| Compound | Symmetry | System | Theory | Remark | Result |
|---|---|---|---|---|---|
| HfNi₂Si₂ | I4/mmm | - | HSE12s | - | volume 13 Å³/atom |
| ordered Sn₀.₅Si₀.₁₂₅Ge₀.₃₇₅ | Pmm2 | shear strain of +2.25% between the [001] and [100] directions | DFT (r2SCAN) | without LO-TO splitting | highest zone-center phonon frequency 346 cm-1 |
| Cs₂AgTlCl₂F₄ | I4/mmm | - | r2SCAN+SOC | - | calculated band gap 1.2 eV |
| Sr2TlInCl6 | R3 | - | DFT (r2SCAN) | - | mean electronic relative permittivity 2.995; long-wavelength refractive index (mean over directions) 1.731; birefringence (extraordinary less ordinary index) -0.019 |